formula	case	theory	remark	net growth per cycle (GPC) of Co at 300 °C [atoms/nm²]	net growth per cycle (GPC) of Si at 300 °C [atoms/nm²]	net growth per cycle (GPC) of Co at 400 °C [atoms/nm²]	net growth per cycle (GPC) of Si at 400 °C [atoms/nm²]
CoCl$_2$/SiHCl$_3$/H$_2$ thermal ALD of CoSi$_2$ (dosed in that order) on Co/Si-terminated CoSi$_2$(110)	doses: 10 Pa for 2 s then 100 Pa for 10 s then 100 Pa for 10 s, with 5 s purges	a mean-field microkinetic model on r²SCAN+rVV10//rev-vdW-DF2 (worse than guessing on published processes)	this model missed its lab check; growth may be false or begin too cold, as the functionals may put it too far downhill; growth from the precursor alone may be false; some by-products' volatility is assumed; self-limited growth, off the film's composition; the amount may depend on the film's assumed reach	28	28	22	22